Simulation summary

La3Sb5O12(1 1 1) slab (I-43m) by r2SCAN => E_surf 0.75 J/m^2
Cd2AsBr (I-42d), (101) surface by r2SCAN+rVV10 (remark: perhaps lowered by a distortion) => E_surf 0.44 J/m^2
fergusonite yttrium niobate(0 1 0) slab by r2SCAN => E_surf 0.80 J/m^2
YFe2Si2 (I4/mmm), (103) surface by r2SCAN => E_surf 1.62 J/m^2
BeGeAs2 (I-42d), (102) surface by r2SCAN+rVV10 => E_surf 1.12 J/m^2
SrGa2As2O7(11-26) slab (R32) by r2SCAN (remark: perhaps lowered by a distortion) => E_surf 0.82 J/m^2
Zn2GaO2N (Cmc21), (100) surface by r2SCAN+rVV10 => E_surf 1.15 J/m^2
Ti8W7 (P42/mnm), (201) surface by r2SCAN => E_surf 2.65 J/m^2
chalcopyrite zinc silicon arsenide(1 0 2) slab by r2SCAN+rVV10 => E_surf 0.95 J/m^2
CaZr2Ir2(0 0 1) slab (I4/mmm) by r2SCAN => E_surf 1.29 J/m^2
auricupride (Cu3Au), (1 1 0) facet by r2SCAN => E_surf 1.54 J/m^2
Mn5Ge3(10-10) slab (P6_3/mcm) by r2SCAN => E_surf 1.38 J/m^2
YTaN2(1 1 2) slab (Pnma) by r2SCAN => E_surf 1.69 J/m^2
zinc-blende gallium bismuthide(2 1 0) slab (F-43m) by r2SCAN+rVV10 => E_surf 0.61 J/m^2
YThN2(0 0 1) slab (P4/mmm) by r2SCAN => E_surf 1.22 J/m^2
UNiAs2(1 1 2) slab (P4/nmm) by r2SCAN => E_surf 1.21 J/m^2
alpha-bismuth niobate(1 0 0) slab by r2SCAN => E_surf 0.80 J/m^2
Y2Mo3Si4(1 0 0) slab (P2_1/c) by r2SCAN => E_surf 1.62 J/m^2
LaTiGe3 (P63/mmc), (11-20) surface by r2SCAN => E_surf 1.23 J/m^2
La2GeAs(1 1 1) slab (Cmcm) by r2SCAN => E_surf 0.70 J/m^2
pyrochlore lanthanum zirconate(3 3 1) slab by r2SCAN => E_surf 1.24 J/m^2
CuBe2GaS4(1 1 0) slab (I-42m) by r2SCAN => E_surf 0.61 J/m^2
zircon-type hafnium silicate(3 1 0) slab by r2SCAN => E_surf 1.40 J/m^2
BaSrPb6(0001) slab (R3m) by r2SCAN => E_surf 0.39 J/m^2